Simulation summary

With r2SCAN meta-GGA, we obtain for cubic Al2 O1 Zr3(111) surface (space group P4132) a surface energy of 1.86 J/m2.

With HSE06 hybrid DFT, we obtain for orthorhombic Ga1 Ge2 Na5 (space group Ibam) a theoretical band gap of 0.00 eV.

With r2SCAN meta-GGA, we obtain for the (221) surface of ZrIr (space group Pm-3m) a work function of 3.53 eV.

Calculations on trigonal C1 Ca2 F2 N2 (space group P-3m1) with rev-vdW-DF2 yield a volume of 14.1 Å³/atom.